DFT (LDA) predicts that Ge4SSe3 [Pm] (-0.8% biaxial strain in the (001) plane) has a theoretical lowest direct band-gap energy E_dir of 0.799 eV.